First-principles data

Q: What does r2SCAN+rVV10 give for potassium lithium telluride (KLiTe) (No. 129)?
A: The theoretical smallest direct band-gap energy Eg,dir is 3.11 eV and the theoretical E_gap with SO coupling is 2.86 eV.

Task: estimate the r2SCAN result for strontium tin oxide (Sr3Sn2O7) (No. 63).
Answer: theoretical smallest direct band-gap energy Eg,dir 3.26 eV and theoretical E_gap with SO coupling 3.15 eV

Task: estimate the r2SCAN result for double perovskite RuNiLa2O6.
Answer: theoretical smallest direct band-gap energy Eg,dir 0.41 eV

Q: What does r2SCAN+U give for chromium titanium oxide (CrTi2O5) (No. 2)?
A: The theoretical smallest direct band-gap energy Eg,dir is 0.87 eV.

Task: estimate the r2SCAN+U result for MoO5P (No. 9).
Answer: theoretical smallest direct band-gap energy Eg,dir 1.85 eV

Task: estimate the r2SCAN result for weberite-type TaY3O7 (No. 20).
Answer: theoretical smallest direct band-gap energy Eg,dir 4.34 eV and theoretical E_gap with SO coupling 4.02 eV

Q: What does r2SCAN+rVV10 give for Sb8Se9S3 (No. 2)?
A: The theoretical smallest direct band-gap energy Eg,dir is 1.24 eV and the theoretical E_gap with SO coupling is 1.10 eV.

Q: What does r2SCAN give for tetragonal LaOF?
A: The theoretical smallest direct band-gap energy Eg,dir is 5.13 eV.

Q: What does r2SCAN give for strontium silver vanadium oxide (SrAg2V4O12) (No. 125)?
A: The theoretical smallest direct band-gap energy Eg,dir is 2.18 eV.

Task: estimate the r2SCAN+rVV10 result for C12H18Al2Cl6S2 (No. 15).
Answer: theoretical smallest direct band-gap energy Eg,dir 4.44 eV

Q: What does r2SCAN+rVV10 give for RbSbS2 (P-1)?
A: The theoretical smallest direct band-gap energy Eg,dir is 2.22 eV and the theoretical E_gap with SO coupling is 2.13 eV.

Task: estimate the r2SCAN+U result for samarium cobalt scandium oxide (Sm2CoScO6) (No. 14) (remark: 4f levels left out).
Answer: theoretical smallest direct band-gap energy Eg,dir 3.03 eV

Q: What does r2SCAN+rVV10 give for indium gallium arsenide (InGa3As4) (No. 215)?
A: The theoretical smallest direct band-gap energy Eg,dir is 0.62 eV.
As measured, In0.25Ga0.75As (alloy, F-43m) has a band gap of 1.18 eV (film, strained on GaAs, optical measurement).

Q: What does HSE06 give for a random alloy of Y0.246Ho0.754N (Fm-3m) (remark: 4f levels left out)?
A: The theoretical smallest direct band-gap energy Eg,dir is 1.41 eV and the theoretical bowing parameter b of the energy gap is -0.01 eV.

Q: What does r2SCAN+rVV10 give for GdNHBr (No. 186)?
A: The theoretical smallest direct band-gap energy Eg,dir is 3.79 eV.

Q: What does r2SCAN give for SrLaO4 (No. 8)?
A: The theoretical smallest direct band-gap energy Eg,dir is 0.69 eV.